DFT results

With HSE06, we obtain for trigonal MgCd5S6 (magnesium cadmium sulfide) in P31m (+3% uniaxial strain along [0001]) a theoretical smallest direct gap of 2.237 eV.
Calculations on tetragonal Zn2SeTe in P-4m2 with RPBE yield a theoretical smallest direct gap of 0.912 eV. As measured, ZnSe0.5Te0.5 (alloy, F-43m) has a band gap of 2.12 eV.